DFT results

Compound; Symmetry; System; Method; DOS at EF [states/(eV atom)]
Al3Pd2; #164; isolated 3.1 nm thick (0001) slab, 30 atomic layers thick, Al surface and Pd subsurface layers on each side, 1.02 Å apart before relaxation; r2SCAN meta-GGA; 0.228
Al3Sc; Pm-3m; randomly placed Mg atoms on Al sites, 5.8 per 100 lattice sites, or 8% of the Al sites; LDA on PBEsol geometries; 0.33